DFT results

BaSiO3 in P212121 by r2SCAN+rVV10 → volume per atom 16 Å3/atom
SrCa2Ni9 in R-3m by r2SCAN → volume per atom 15 Å3/atom
ScTi2As3Se6 in P-31m by r2SCAN → volume per atom 24 Å3/atom
Sm2MgSiO6 in R-3 by r2SCAN → volume per atom 11 Å3/atom